Within HSE06, Pt on Zn's site in wurtzite ZnO (P63mc) (net spin 2 μB at charge +2 and 1 μB at charge +1) (remark: the spin is unsure) is found to have an ε(2+/+) − Ev of 0.73 eV and an Ec − ε(2+/+) of 1.82 eV.
A substitutional N dopant complexed with a substitutional Se dopant in Si-I (lowest formation energy configuration for each q) was studied in r²SCAN, where its ε(+/0) − Ev equals 0.72 eV, its dε(+1/0)/dP, referenced to the VBM equals -10 meV/GPa and its pressure coefficient of the (+1/0) transition level relative to the conduction band, as depth below the CBM equals -8 meV/GPa.
substitutional Ge on the S site in freestanding 1T-HfS₂ monolayer was studied in dielectric-dependent range-separated hybrid r2SCAN (remark: such values missed their lab check), where its ε(2+/0) − Ev equals 1.88 eV, its Ec − ε(2+/0) equals 1.18 eV and its (+2/0) charge transition level relative to the vacuum level equals -5.62 eV.
Within DD-r2SCAN, C at the N position complexed with interstitial H in β-Si₃N₄ (N site type: 3 × Si at mean 1.73 Å, spin polarization 0 μB at q = +2 and 1 μB at q = +1, metastable minimum used for q = +1) (remark: one charge is never the lowest (negative U); the pair isn't bound at some charges) is found to have an ε(2+/+) − Ev of 0.69 eV and an Ec − ε(2+/+) of 6.26 eV.
Au at the Mo position in molybdite (MoO₃) was studied in G0W0@r2SCAN + r2SCAN+rVV10 relaxation energies (remark: spin-orbit coupling matters here, and is left out; less sure for a partly filled d or f shell; the host's gap is unsure; not converged with the cell's size; not checked against measurements), where its ε(0/-) − Ev equals 2.18 eV.
Ge at the Si position complexed with a missing C atom in 4H-SiC (lowest formation energy configuration for each q) was studied in DD-r2SCAN (remark: not checked against measurements), where its ε(2+/+) − Ev equals 1.76 eV, its dε(+2/+1)/dP, referenced to the VBM equals -5 meV/GPa and its pressure coefficient of the (+2/+1) transition level relative to the conduction band, as depth below the CBM equals 8 meV/GPa.
Within r²SCAN, Sn on In's site next to a vacancy of In in CuAu-I ordered InGaAs2 (P-4m2) (an ordered alloy, in its lowest form at each charge) (remark: the spin is unsure; not checked against measurements) is found to have an ε(0/-) − Ev of 0.05 eV, a dε(0/-1)/dP, referenced to the VBM of -22 meV/GPa and a pressure coefficient of the (0/-1) transition level relative to the conduction band, as depth below the CBM of 118 meV/GPa.
Fe on Pt's site in free-standing monolayer 1T-PtS2 was studied in dielectric-dependent range-separated hybrid r2SCAN (remark: such values missed their lab check), where its ε(+/0) − Ev equals 0.46 eV, its Ec − ε(+/0) equals 2.70 eV, its (+1/0) charge transition level relative to the vacuum level equals -6.81 eV, its ε(0/-) − Ev equals 1.98 eV, its Ec − ε(0/-) equals 1.18 eV and its (0/-1) charge transition level relative to the vacuum level equals -5.29 eV.
As measured, ZnSe (F-43m) has a defect level above the valence band of 2.24 eV (for Cr, single acceptor (0/-), optical value) and a defect level above the valence band of 2.26 eV (for Cr, acceptor (-/0), substitutional on cation site). Cr at the Zn position in sphalerite ZnSe (net spin moment: 4 μB for charge 0, 5 μB for charge -1) was studied in HISS (remark: this method missed its lab check), where its ε(0/-) − Ev equals 2.45 eV and its Ec − ε(0/-) equals 0.41 eV.
C at the Al position in InAl₃As₄ (P4̄3m, No. 215) (ordered alloy) was studied in HSE06 (remark: a charge may not be stable; this method missed its lab check), where its ε(-/2-) − Ev equals 2.00 eV and its Ec − ε(-/2-) equals 0.16 eV.
Within rev-vdW-DF2, isolated Si adatom on an unsupported 1T-SnS₂ monolayer (remark: depends on the cell's size; at one charge the adatom has sunk in, nearly as a split interstitial; the same atoms are lower as another defect; such values missed their lab check) is found to have an ε(0/-) − Ev of 2.19 eV, an Ec − ε(0/-) of -0.71 eV and a (0/-1) charge transition level relative to the vacuum level of -4.75 eV.
Ni on Mo's site beside an adatom of H in free-standing monolayer 2H-MoS2 was studied in r2SCAN+rVV10 (remark: such values missed their lab check), where its ε(+/0) − Ev equals 0.35 eV, its Ec − ε(+/0) equals 1.42 eV, its (+1/0) charge transition level relative to the vacuum level equals -5.81 eV, its ε(0/-) − Ev equals 1.22 eV, its Ec − ε(0/-) equals 0.55 eV and its (0/-1) charge transition level relative to the vacuum level equals -4.94 eV.
W at the Hf position in polar orthorhombic HfO₂ (Pca2₁, No. 29) (net spin moment: 1 μB for charge -3, 0 μB for charge -4) was studied in HISS (remark: this method missed its lab check), where its ε(3-/4-) − Ev equals 6.30 eV and its Ec − ε(3-/4-) equals 0.67 eV.
Within HISS, N at the O position in hexagonal La₂O₃ (P3̄m1, No. 164) (total spin moment of 1 μB in the +6 charge state and 0 μB in the +5 charge state, with a metastable structure in the +5 charge state) (remark: it has rearranged away from the named sites; one charge is never the lowest (negative U); an unsure charge correction; the host itself traps this carrier about as well; this method missed its lab check) is found to have an ε(6+/5+) − Ev of 0.92 eV and an Ec − ε(6+/5+) of 4.98 eV.
Ge at the Zn position in zinc blende ZnTe (net spin moment: 0 μB for charge +2, 1 μB for charge +1) was studied in r²SCAN (remark: this method missed its lab check), where its ε(2+/+) − Ev equals 0.21 eV and its Ec − ε(2+/+) equals 1.59 eV.
Within r2SCAN with HSE06 band edges + a polaron self-interaction correction, Be at the Dy position in C-type Dy₂O₃ (at the 8a Wyckoff position with 6 O nearest neighbours, average distance 2.28 Å) (remark: the host's gap may be too narrow; the carriers probably lie mostly on the host's atoms; this method missed its lab check; 4f levels left out) is found to have an ε(0/-) − Ev of 1.48 eV and an Ec − ε(0/-) of 3.97 eV.